Calculated properties

Formula; Case; Theory; Remark; Result
gaseous OsS⁻; quartet, anion of: osmium monosulfide; r²SCAN-D4//ωB97X-D3(BJ); -; electronic energy difference (sextet minus quartet) 0.66 eV
gaseous Mn(MeCp)(CO)2⁺; quartet, cation of: dicarbonyl(methylcyclopentadienyl)manganese; B2GP-PLYP-D3(BJ)//ωB97X-D3(BJ); -; electronic energy difference (sextet minus quartet) 0.26 eV
gaseous W(OMe); name: methoxotungsten; B2GP-PLYP-D3(BJ)//ωB97X-D3(BJ); a ground state's spin is unsure; electronic energy difference (sextet minus quartet) 0.13 eV
gaseous RuClBr3⁻; quartet, anion of: tribromochlororuthenium; B2GP-PLYP-D3(BJ)//ωB97X-D3(BJ); a ground state's spin is unsure; "electronic energy difference (sextet minus quartet) 0.06 eV; doublet-state electronic energy with respect to the quartet state 0.29 eV"